Calculated properties

Compound; Space group; System; Method; Remark; Result
zircon (ZrSiO4); -; H-H pair (H_i–H_i); HSE06 hybrid DFT; -; "net spin moment (charge +2) 0 μB; net spin moment (charge 0) 0 μB; net spin moment (charge -2) 0 μB"
hexagonal lanthanum sesquioxide; P-3m1, #164; Zr-Si pair (ZrLa–SiLa); HSE06 hybrid DFT; the host may rearrange around Si_La–Zr_La(0); net spin moment (charge 0) 0 μB
bixbyite diindium trioxide; Ia-3, #206; Ge-C pair (GeIn–CO); HSE06 hybrid DFT; "the host may rearrange around C_O–Ge_In(+7); C_O–Ge_In(+7) may not be converged"; net spin moment (charge +7) 0 μB
β-gallium sesquioxide; -; vacancy-Al pair (VGa–AlGa); HSE06 hybrid DFT; Al_Ga–v_Ga can rearrange into a lower defect; "net spin moment (charge -1) 2 μB; net spin moment (charge -3) 0 μB"
tetragonal hafnium(IV) silicate (HfSiO4); I4_1/amd, #141; substitutional N on the O site (NO); HSE06 hybrid DFT; another spin is within 0.1 eV; net spin moment (charge +1) 0 μB
molybdenite (moly disulfide); P6_3/mmc, #194; substitutional Ta on the Mo site (TaMo); HSE06 hybrid DFT; -; net spin moment (charge -1) 0 μB
diamond (carbon); -; H-As pair (H_i–As_C); HSE06 hybrid DFT; -; "net spin moment (charge +1) 1 μB; net spin moment (charge 0) 0 μB"
diamond cubic elemental silicon; Fd-3m, #227; H-In pair (H_i–In_Si); HSE06 hybrid DFT; -; net spin moment (charge 0) 0 μB
monoclinic hafnium zirconate (HfZrO4); Pc, #7; Ta-Al pair (TaHf–AlHf), ordered alloy structure; HSE06 hybrid DFT; "some electrons of Al_Hf–Ta_Hf(-5) may be the host's own; Al_Hf–Ta_Hf(-5) may not be converged"; net spin moment (charge -5) 1 μB
tetragonal rutile tin(IV) oxide; -; vacancy-Al pair (VO–AlSn); HSE06 hybrid DFT; -; "net spin moment (charge +2) 1 μB; net spin moment (charge +1) 0 μB"
4H-carborundum; P6_3mc, #186; N-As pair (NC–AsSi); HSE06 hybrid DFT; -; "net spin moment (charge +2) 0 μB; net spin moment (charge +1) 1 μB; net spin moment (charge 0) 0 μB"
cubic indium monophosphide; F-43m, #216; Si-Cd pair (SiIn–CdIn); HSE06 hybrid DFT; -; net spin moment (charge 0) 0 μB
α-aluminum(III) oxide; -; H-C pair (H_i–C_Al); HSE06 hybrid DFT; C_Al–H_i(-2) has rearranged away from the named sites; net spin moment (charge -2) 0 μB
wurtzite aluminium nitride; -; Y-C pair (YAl–CN); HSE06 hybrid DFT; C_N–Y_Al(+4) may not be converged; net spin moment (charge +4) 1 μB
alpha-quartz GeO2; P3121; Al on Ge's site next to N on O's site; HSE06 hybrid DFT; -; "net spin moment (charge +1) 1 μB; net spin moment (charge 0) 2 μB; net spin moment (charge -1) 1 μB; net spin moment (charge -2) 0 μB"
monoclinic zirconium(IV) oxide; -; Sr-Si pair (SrZr–SiZr); HSE06 hybrid DFT; the host may rearrange around Si_Zr–Sr_Zr(0); net spin moment (charge 0) 0 μB
quartz (silicon(IV) oxide); P3_221, #154; F-Mg pair (F_i–Mg_Si); HSE06 hybrid DFT; Mg_Si–F_i can rearrange into a lower defect; net spin moment (charge -2) 1 μB
zinc blende gallium monoarsenide; -; In-Cu pair (InGa–CuGa); HSE06 hybrid DFT; -; "net spin moment (charge 0) 2 μB; net spin moment (charge -1) 1 μB; net spin moment (charge -2) 0 μB"
monoclinic hafnium(IV) oxide; P2_1/c, #14; Cu-In pair (Cu_i–In_Hf); HSE06 hybrid DFT; -; "net spin moment (charge +2) 0 μB; net spin moment (charge +1) 1 μB; net spin moment (charge 0) 0 μB"
hexagonal gallium mononitride; -; N-S pair (N_i–S_N); HSE06 hybrid DFT; the host may rearrange around S_N–N_i(+2); net spin moment (charge +2) 0 μB
zinc blende cadmium(II) telluride; -; vacancy-Cl pair (VTe–ClTe); HSE06 hybrid DFT; the host may rearrange around Cl_Te–v_Te(+1); net spin moment (charge +1) 0 μB
zinc-blende SiGe; F-43m; B on Ge's site next to interstitial F, an ordered alloy; HSE06 hybrid DFT; B_Ge–F_i can rearrange into a lower defect; net spin moment (charge -2) 0 μB
sphalerite zinc telluride; -; Cl-Cl pair (ClTe–ClTe); HSE06 hybrid DFT; the host may rearrange around Cl_Te–Cl_Te(-2); net spin moment (charge -2) 0 μB
wurtzite beryllium monoxide; P6_3mc, #186; substitutional F on the O site (FO); HSE06 hybrid DFT; -; "net spin moment (charge +1) 0 μB; net spin moment (charge -1) 0 μB"